Simulation summary

Formula	Symmetry	System	Functional	Remark	EA [eV]	expt.
BiSbSTe2	R3m	2D form, 2-layer-thick film	r2SCAN+D3(BJ)	doubtful	4.26	-
(110) Na3Cl2Br surface	I4/mmm	thickness t = 5.7 Å	r2SCAN+D3(BJ)	-	1.35	-
(11-20) LaLuO3 surface	P3m1	thickness t = 3.8 Å	PBE0@PBE	-	1.03	-
PbSnI6	R3	2D form, 2-layer-thick film	HSE06@PBE	-	5.15	-
InSbTe3	R3m	sheet, 1 layer	PBE+D3(BJ)	doubtful	4.50	-
α-SnO	P4/nmm	sheet, 5 layers	optB88-vdW	-	3.58	SnO (P4/nmm): electron affinity 3.8 eV (printed film about 4 nm thick, UPS)
(010) SrCl2 surface	Pnnm	thickness t = 16.6 Å	r2SCAN+D3(BJ)	-	2.12	-
AgP2BiSe6	R-3	2D form, layer number N = 1	HSE06@PBE	doubtful	3.72	-
(11-20) Hg3SSeTe surface	P3m1	thickness t = 4.5 Å	DFT (PBE)	-	4.16	-
(110) SrCaPBr surface	P4/mmm	thickness t = 9.2 Å	r2SCAN meta-GGA	-	2.50	-
Ge3N4	-	slab cut parallel to the (0001) plane, about 8 Å thick, with phosphorus in place of the outermost nitrogen	r2SCAN meta-GGA	-	4.73	-
(0001) ilmenite-type MgTiO3 surface	-	thickness t = 18.5 Å	HSEsol	-	1.56	-
(100) MgZnO2 surface	Pmmn	thickness t = 6.1 Å	revTPSS	doubtful: the cells may differ in a second way, such as a distortion that only some of them made, so their differences needn't come from the stated change	2.61	-
Na2S	-	slab cut parallel to the (111) plane, about 11 Å thick, with potassium in place of the outermost sodium	HSE06@PBE	-	0.84	-
(100) SnSiO4 surface	Pmn21	thickness t = 6.0 Å	PBE+D3(BJ)	doubtful: the cells may differ in a second way, such as a distortion that only some of them made, so their differences needn't come from the stated change	6.25	-
(11-20) Al2PAs surface	R3m	thickness t = 11.8 Å	DFT-LDA	-	4.67	-